With HSE06, we obtain for SrMnPtO6 in P312 an ε∞ of 8.56, a refractive index n of 2.93, a birefringence Δn of 1.344, a below-bandgap Fresnel reflectance of 0.241 and an electronic polarizability volume of 20.5 Å³ per formula unit.